{"formula": "InGaZnO4 (amorphous, quench rate = 3 K/ps)", "case": "O atom (bonded to 2 In and 1 Ga; to 2 In, 1 Ga and 1 Zn without the defect; 2.92 Å from the defect) at an O vacancy (charge 0; the missing O was bonded to 3 In; nearest metals In at 1.7 Å, In at 2.1 Å, In at 2.4 Å, Ga at 2.9 Å and Ga at 3.5 Å)", "xc": "DFT-r2SCAN", "remark": "not checked against measurements; a learned potential made the glass; with the core hole its sign may differ", "initial-state O 1s binding energy relative to the average for oxygen in the defect-free film [eV]": -0.10, "initial-state contribution to the O 1s binding energy shift, referenced to the same atom with no defect present [eV]": 0.00}